gold zinc germanide (Au4ZnGe) [Fddd], (010) facet, d_slab = 6.7 Å by vdW-DF2 => calculated band-gap energy 0.00 eV